Simulation summary

r²SCAN gives an In atom (neighbours O at 2.10, 2.13, 2.16, 2.25 and 2.39 Å; nearest metal Zn at 3.19 Å; 3.67 Å from the defect) at an O vacancy (charge +1; the missing O was bonded to 1 In, 1 Ga and 2 Zn; nearest metals Ga at 2.0 Å, In at 2.1 Å, Zn at 2.7 Å, Zn at 2.8 Å and In at 3.3 Å) in low-density a-InGaZnO4 (ρ = 4.75 g/cm³) (remark: not checked against measurements; a learned potential made the glass; this method's Ga and In couplings were 30 to 70% too small in two measured radicals; the isotropic part lacks core polarization; this form is never the stable one in HSE06) an isotropic ¹¹⁵In HFCC of 758 MHz, a weakest principal hyperfine coupling to the indium-115 nucleus of 729 MHz, an A_mid(¹¹⁵In) (hyperfine principal value of intermediate magnitude) of 733 MHz and a largest-magnitude eigenvalue of the In-115 hyperfine matrix of 813 MHz.